Simulation summary

| crystal | space group | functional | remark | ΔHf [eV per atom] |
|---|---|---|---|---|
| CaHfN2 | R-3m | GGA-PBEsol | - | -1.70 |
| Cr2Mn | P-3m1, #164 | BLYP | doubtful: it includes the strain energy of another functional's geometry | 0.08 |